Calculated properties

In2O3 in the amorphous state, O atom (bonded to 3 In at 2.06 to 2.15 Å), sample 1, generated by quenching, no defect introduced | r2SCAN with semicore states (remark: such values missed their lab check; a learned potential made the glass) | electric quadrupole coupling constant C_Q of the O-17 nucleus: 5.19 MHz
Ti(OEt)4 adsorbed on α-cristobalite SiO2(101) with 4.9 single silanols per nm², non-dissociative adsorption, θ = 0.61 nm⁻² | r2SCAN+rVV10 | q_ads (Bader, net): 0.06 e | vacuum level shift ΔE_vac due to adsorption: -0.23 eV
gas-phase reaction e + Ru(PH3) → Ru⁺ + PH3 + 2e | r2SCAN-D4//ωB97X-D3(BJ) (remark: not checked against measurements; a species has a lower, rearranged form; an atom's spin-orbit lowering may be too small) | reaction threshold energy from thermochemistry at 0 K: 8.64 eV
single N-for-O substitution in an amorphous oxide with cation composition In:Ga:Zn = 2:3:1 | DD-PBE0 (remark: a learned potential made the glass; not checked against measurements, and a related check on crystals missed; the sites that gave a value needn't be typical) | σ(ΔE_rxn) over sites for filling V_O from ½N2 (q = 0 → -1, EF = EC): 0.57 eV | σ(ΔE_rxn) over sites for filling V_O from ½N2 (q = +2 → -1, EF = EC): 0.91 eV
Cl–Ir pair (neutral atoms, isolated), lowest state found, classical two-body scattering using the repulsive portion of V(R), COM collision energy | scalar-relativistic CCSD(T) (remark: not checked against measurements) | diffusion cross-section Q⁽¹⁾ at E = 100 eV: 4.02 Å² | diffusion cross-section Q⁽¹⁾ at E = 300 eV: 2.59 Å² | diffusion cross-section Q⁽¹⁾ at E = 1000 eV: 1.41 Å² | diffusion cross-section Q⁽¹⁾ at E = 3000 eV: 0.727 Å²
layer of CH3O adsorbed on the molybdenum/silicon-terminated (110) face of tetragonal-phase MoSi2, slab cell with a surface area of 1.25 nm² | optB88-vdW//rev-vdW-DF2 (remark: not checked against measurements; the surface itself rearranges) | average formation energy per adsorbate at a coverage of 9.6 nm⁻², relative to gas-phase CH4, H2O and H2: 0.38 eV
[TiF3(OH)(H2O)2](aq) (distorted Oh, singlet) → [TiF3(OH)(H2O)](aq) (TBP, singlet), water gained or lost referenced to the liquid | LC-ωPBE-D3(BJ)/SMD//B3LYP-D4 with no outer waters (remark: not checked against measurements) | standard free energy change ΔG° at 25 °C: 7.9 kJ/mol
Ru(acac)3 adsorbed on Al-terminated RuAl(100), acac: acetylacetonate | detailed balance with unit sticking on optB88-vdW//rev-vdW-DF2 (remark: the same calculation in rev-vdW-DF2 missed its lab check on binding energies) | log₁₀ of the desorption rate coefficient in s⁻¹ at 200 °C: -19.1 | log₁₀ of the desorption rate coefficient in s⁻¹ at 300 °C: -12.0 | log₁₀ of the desorption rate coefficient in s⁻¹ at 400 °C: -7.0
shorted Hf0.5Zr0.5O2 FeCAP (Pca21 phase, (001) orientation) with RuAl(110) on both sides, 8 cation planes thick, ordered alloy, CsCl-type RuAl strained to fit the film, abrupt single-domain model, polarization counted from cubic fluorite, polarized from bottom to top, with one O moved from the film's outermost layer into the electrode at the bottom interface, one per 79 Å², neutral cell | RPBE on r2SCAN+rVV10 geometries (remark: not checked against measurements; an unfinished lab check has two electrodes in the wrong order) | ΔE for O transfer (film → electrode): 2.50 eV
In_i in amorphous TaN, initially placed in the largest voids and relaxed, averaged over sites | r2SCAN meta-GGA (remark: a learned potential made the glass) | In Bader charge in the transition state for the lowest-barrier migration hop: 0.34 e | Bader volume of In at the transition state of the easiest hop: 19.1 Å^3 | on-site magnetic moment of indium at the saddle point of the lowest-activation-energy hop: 0.0 μB | nearest-neighbour distance of In at the saddle point of the lowest-barrier hop: 2.18 angstrom
non-crystalline Ga-Zn oxide of metal composition Ga:Zn = 2:1, Ga atom (bonded to 5 O at 1.86 to 2.04 Å), sample 1, generated by quenching, no defect introduced | LAK on r2SCAN geometries (remark: such values missed their lab check; a learned potential made the glass) | C_Q (e²qQ/h) of ⁷¹Ga: -11.3 MHz
bare Ge(001)-2×1 surface, reaction Bi (adatom) + Ge (top layer) → Bi (top layer) + Ge (adatom) (an adatom's exchange into the top layer), in-plane supercell area 2.56 nm² | r2SCAN+rVV10 (remark: not checked against measurements) | activation energy: 0.85 eV | barrier for the reverse reaction: 0.85 eV